Computed values

| formula | system | functional | remark | result |
|---|---|---|---|---|
| amorphous-phase Zn₂SiO₄ | reaction Si-O + H2 → Si-H + H-O of one molecule with one Si-O bond, one site chosen for a low-lying TS, bond length 1.62 Å, attacked Si neighbors: 4 O, leaving O neighbors: 1 Si + 2 Zn, angles to the bond: 120°, 141° | r2SCAN on r2SCAN+rVV10 geometries | the same calculation in r2SCAN+rVV10 missed its lab check on reaction energies; a learned potential made the glass; other bonds change too; the search is unsure in glasses with a metal; reducing the cations instead may be far more favourable; the attacked bond doesn't fully break | reaction energy (from the free gas and the empty glass, negative if favourable) 1.04 eV |
| amorphous In-Ga-Zn oxide (In:Ga:Zn = 1:3:2) | Ga atom (neighbours O at 1.81, 1.85, 1.87 and 1.88 Å; nearest metal Ga at 2.79 Å; 3.96 Å from the defect) at an O vacancy (charge +2; the missing O was bonded to 1 In and 2 Ga; nearest metals In at 2.2 Å, Ga at 2.4 Å, Ga at 2.8 Å, Ga at 2.9 Å and Zn at 3.0 Å) | HSE06 ΔSCF on r2SCAN geometries | not checked against measurements; a learned potential made the glass; without the cell's charged background, about 0.2 eV higher per unit of positive charge | core-level Ga 2p binding-energy shift (relative to its element's mean in the defect-free film) 0.73 eV |
| amorphous In-Ga oxide (In:Ga = 1:5) | O atom (bonded to 3 Ga; 2.46 Å from the defect) at interstitial H (charge -1; as a hydroxyl; nearest metals Ga at 2.4 Å, Ga at 2.6 Å, Ga at 2.7 Å, Ga at 2.7 Å and Ga at 2.8 Å) | HSE06 on r2SCAN geometries | such values missed their lab check; a learned potential made the glass; metals trap two of the electrons, and in HSE06 such forms are almost never as stable as charge +1 | quadrupole coupling C_Q of ¹⁷O 5.12 MHz |
| a regular Al-O bond near the interface of amorphous Al2O3 on SnO(001) | 0.4 Å into the amorphous Al2O3 from interface 1, total charge 0, reaction: Al-O + H2 → Al-H + H-O | HSE06+D3(BJ) | one path at one site in one model; an end point may not be fully relaxed; may include a change elsewhere in the stack; the products have a lower arrangement; not checked against measurements | energy of the final state relative to the neutral site alone and H2 in the gas 0.76 eV |